* V3Ir4Al8 [Pm-3m, cubic], v_V (q = 0), 30-atom cell: PBEsol+DMFT maximum dynamically screened moment of a d shell in the paramagnetic state 2.507 μB, maximum instantaneous local moment of a d shell 2.902 μB
* Fe2Pt2PdNi3 [P4mm, tetragonal], V_Fe (q = 0) (next to 4 Ni, 4 Pd and 4 Pt), 32-atom cell: PBEsol average outward relaxation of the first-neighbor shell around the defect 0.002 Å, maximum displacement of a host atom from its unrelaxed position 0.033 Å
* RuRh3 [I4/mmm]: PET-OMat-S (machine-learned potential) (remark: without LO-TO splitting) highest phonon wavenumber at q = 0 (without LO–TO splitting) 200 cm⁻¹
* Sc4RhPd3 [P4/mmm, tetragonal]: PBEsol B_0 130 GPa
* Ag2Cu3In [Cm, monoclinic], (010) surface, 4.6 Å film: optB88-vdW average DOS within approximately ±0.2 eV of the Fermi level 0.311 states/eV per atom
* Rb2OsF2Br4 [C2/m, monoclinic], Ta_Os, 1 in 4: LDA+U (remark: doubtful: the moment doesn't fit the electron count, so bands are partly filled on this k-mesh) total spin moment m_s of the cell 6.134 μB, maximum atom-resolved spin moment 1.330 μB
* HfRhPtIn [I-4m2], (100) surface, 4.2 Å film: v2-sregTM computed band-gap energy 0.00 eV
* Bi4Si3O12 [I-43d, cubic], Be_Si, 1 in 6: r²SCAN total spin moment m_s of the cell 2 μB, maximum atom-resolved spin moment 0.147 μB
* PdAuCu2In4Sn8 [C2/m]: MS-B86bl (remark: doubtful: it includes the strain energy of another functional's geometry) ΔE_f -0.04 eV atom⁻¹
* ZrNbRu2 [P4/mmm, tetragonal], Hf_Zr, 1 in 8: BEEF-vdW (remark: doubtful: it includes the strain energy of another functional's geometry) substitutional energy -0.28 eV
* Sc2Cr2CSi2 [C2/m]: HSE06 average DOS within approximately ±0.2 eV of the Fermi level 0.197 states/eV per atom
* LiLuTe2 [R-3m, rhombohedral]: r2SCAN+SOC (remark: doubtful: it includes the strain energy of another functional's geometry) ΔE_f -1.45 eV atom⁻¹